| Formula | Space group | System | Theory | Remark | Result | expt. |
|---|---|---|---|---|---|---|
| interstitial O in amorphous Ga2O3 | - | at a site where it rests at charge 0 as a peroxide ion, with O bonded to Ga at 1.92 Å, Ga at 2.08 Å, and O bonded to Ga at 1.89 Å, Ga at 2.10 Å | HISS | a learned potential made the glass; not checked against measurements, and a related check on crystals missed; a single hole may be bound too weakly; one site in one model; includes a lasting rearrangement of the glass | correlation energy U -0.56 eV | - |
| I⁺ fragment ion production via e⁻ + TaI2 → TaI + I⁺ + 2e⁻ in the gas phase | - | - | CCSD(T)//ωB97X-D3(BJ) | not checked against measurements; includes a large, rough spin-orbit shift; a ground state's spin is unsure | 0 K thermochemical limit for the reaction 14.26 eV | - |
| half-Heusler MgNiSb | F-43m | - | r2SCAN | - | a 6.033 Å | a = 6.045 Å (C1_b) |
| Nb1 Ru1 | P4/mmm, No. 123 | r2SCAN-relaxed structure | r2SCAN + Boltzmann transport with a constant mean free path | this method missed its lab check; the lattice has imaginary phonons at 295 K in one or more functionals; the mean Hall coefficient's sign depends on the scattering that is assumed | normal Hall coefficient at 295 K (low field along a, negative for n-type conduction) -0.423 ×10⁻¹⁰ m³/C; ordinary Hall coefficient R_0 in the low-field limit (T = 295 K, H ∥ c, negative for electrons) -0.551 ×10⁻¹⁰ m³/C; ordinary ⟨R_H⟩ (295 K, B → 0, orientation average) -0.465 ×10⁻¹⁰ m³/C | - |
| hydroxylated α-cristobalite SiO2(101) (single silanols, 4.9 OH/nm²) | - | C atom (in a molecule with no bond to the surface; bonded to 3 H and O) of intact adsorbed SiMe3(OMe), surface coverage 0.61 nm⁻² | r2SCAN ΔSCF on r2SCAN+rVV10 geometries | its lab check passed, but had no case like this | C 1s BE (vs. E_vac of the adsorbate-free surface, one-point calibration to experiment) 292.07 eV | - |
| monoclinic ZrO2(-111), hydroxylated (4.5 bridging OH per nm²) | - | reaction Zr(NMe2)4 → Zr(NMe2)3* + NMe2* (Zr(NMe2)4 = tetrakis(dimethylamido)zirconium) at a full inhibitor layer of (dimethylamino)trimethylsilane (bound by SiMe3(NMe2) + H* → SiC3H9* + C2H7N; 3.0 per nm²), less one molecule per cell,, in-plane cell area 1.33 nm², pressure of the gas 10 Pa | transition-state theory on rev-vdW-DF2//r2SCAN+rVV10 | not checked against measurements; from a constrained structure, not a true saddle; other bonds change too; the product can fall back, so it assumes a further step that takes 1 s; with estimated vibrations | lg(r_net / s⁻¹) per site, competing pathways excluded, T = 150 °C -9.9; lg(r_net / s⁻¹) per site, competing pathways excluded, T = 250 °C -10.9; lg(r_net / s⁻¹) per site, competing pathways excluded, T = 350 °C -12.5 | - |
| amorphous Si3N4 with 4.3 NH2 and 4.3 NH per nm² | - | MoO2Cl2 adsorbed on a full inhibitor layer of trichloro(propyl)silane (bound by Si(nPr)Cl3 + H* → SiC3H7Cl2* + HCl; 2.6 per nm²), less one molecule per cell,, 1.16 nm² cell | optB88-vdW//r2SCAN+rVV10 | not checked against measurements; one patch of a glass that a learned potential made; the slab has a lower form | molecular E_ads, negative for exothermic adsorption -0.71 eV | - |
| amorphous-phase In2O3 | - | In atom (bonded to 5 O; 3.99 Å from the defect) at an O vacancy holding one H (charge -1; as H on metal; the missing O was bonded to 3 In; nearest metals In at 1.4 Å, In at 1.9 Å, In at 2.3 Å, In at 3.1 Å and In at 3.8 Å) | LAK on r2SCAN geometries | such values missed their lab check, which had only other elements; a learned potential made the glass; metals trap two of the electrons, and in HSE06 such forms are almost never as stable as charge +1 | ¹¹⁵In quadrupolar coupling constant C_Q 311 MHz | - |
| the fcc Ir(111) / C11b WSi2(110) junction | - | listed from the bottom up, matched at 3:1 surface cells, strained by up to 2.3%, close-packed rows parallel | r2SCAN | this method missed its lab check; an idealized interface | W_adh, WSi2 on Ir 4.77 J/m2 | - |
| TiN(001)/m-HfO2(010)/TiN(001) (+7.5 O/nm²) | - | Hf atom (bonded to 7 O at 2.01 to 2.81 Å; 3.1 Å into the monoclinic HfO2(010) from the electrode's outer plane) in a stack | r2SCAN ΔSCF | atoms' shifts narrowly missed their lab check; one small model of the interface; the shift's zero is unsure by a few tenths of an eV; the frozen core made Hf's shifts 21% too large in test molecules | Hf 4f core-electron binding energy shift (ΔCEBE), zeroed at the mean 3 to 5.5 Å from the metal in the monoclinic HfO2(010) layer -0.07 eV | - |
| interstitial H near the interface of pseudomorphic Al0.25Ga0.75N on GaN(0001) | - | 5.3 Å into the GaN from interface 1, the Ga face, (0001), of GaN against Al0.25Ga0.75N, bonded to 1 N at charge +1, bonded to 3 Ga at charge -1 | HSE06 | one site in one model; this method missed its lab check | Fermi level position above the GaN VBM where the stable charge state changes between +1 and -1 2.87 eV; E_CBM(GaN) − ε(+1/-1) 0.34 eV; Fermi level position above the Al0.25Ga0.75N VBM where the stable charge state changes between +1 and -1 3.13 eV; E_CBM(Al0.25Ga0.75N) − ε(+1/-1) 0.58 eV | - |
| graphite(0001) slab | - | one impact of a neutral 14 eV Ar atom, 60° off-normal incidence, aimed along a line 1.79 Å from one top-layer C atom and 1.37 Å from another, substrate temperature 0 K | r2SCAN molecular dynamics | one trajectory, not a mean | maximum depth d_max of Ar below the topmost host atom (negative above it) -1.91 Å; shortest distance reached between the projectile and any carbon atom 2.18 Å; peak recoil kinetic energy of any single C atom in the slab 0.68 eV | - |
| first intermediate in the aqueous cleavage of the Hf-O bond of Hf(OH)3-OHf(OH)3 (a cluster model of HfO2) by HO2⁻ (keeping its O-O bond) | - | 3 further explicit waters, etchant at 1 mol/L, a path on which the metal first binds the new group; at this point: with the bond whole and a new group other than water on the metal | ωB97M-V/SMD//B3LYP-D4 | - | WBI of the Hf–O bond to the leaving group 0.45; IAO charge on the central Hf atom 1.71 e; net atomic charge of the leaving O from IAO population analysis -0.82 e | - |
| H2 adsorbed on the (10-12) facet of TaSi2 with Si as the terminating layer | - | - | optB88-vdW//rev-vdW-DF2 | the same calculation in rev-vdW-DF2 missed its lab check | energy of adsorption (negative = exothermic) -0.07 eV | - |
| HfO2 in the tetragonal P42/nmc structure with Gd replacing 6.25% of the cations, charge-balanced by vacancies on 1.56% of the O sites | - | epitaxial constraint: polar phase (001), biaxial strain -3%, orientation of lowest energy for this phase, 1 SQS, Hf30Gd2O63 | LDA | not checked against measurements | average high-frequency dielectric constant ε_∞ 5.19 | - |
| Al1 C1 Ti2 | P63/mmc, No. 194 | V_C–H complex | r2SCAN+rVV10 on rescaled r2SCAN geometries | not checked against measurements | base-10 logarithm of the number of vacancies per host atom needed to bind half of the hydrogen atoms at 100 °C -7.3; base-10 logarithm of the number of vacancies per host atom needed to bind half of the hydrogen atoms at 400 °C -4.2; base-10 logarithm of the number of vacancies per host atom needed to bind half of the hydrogen atoms at 800 °C -2.7 | - |